Calculations on K4LiCuAsP (Cm, no. 8) with GGA-PBEsol yield a mean electron effective mass of 0.26 electron masses.
With GGA-PBEsol, we obtain for K2MnF4 (Fmmm, no. 69) (on the lattice of Rb2MnF4) a mean electron effective mass of 0.54 electron masses.
With HSE06+D3, we obtain for ZrSn2S4Se2 (Cm) (+2.4% uniaxial strain along [010]) a mean electron effective mass of 0.68 electron masses.
Calculations on Pb6CdSTe6 (R3m, no. 160) with GGA-PBEsol yield a mean electron effective mass of 0.15 electron masses.